Computed values

Formula & Space group & Method & Crystallographic density D$_{x}$ [g/cc] & Cohesive energy [eV/atom] & Electronic density of states at the Fermi level N(E$_{F}$) [per eV per atom] \\
\hline
SrFe$_{2}$Si$_{2}$ (strontium iron silicide) & I4/mmm & r2SCAN & 4.91 & 4.35 & 0.415 \\